Computed values

Compound, Space group, Method, Energy at which optical absorption first reaches 10 per micrometre [eV], Reflectivity R(λ = 589 nm) [%], Real refractive index (589 nm), Imaginary refractive index (589 nm), Real refractive index (193 nm), Imaginary refractive index (193 nm)
Be2TeO, Cmmm, HSE06, 4.041, 18.54, 2.496, 0.183, 2.731, 1.788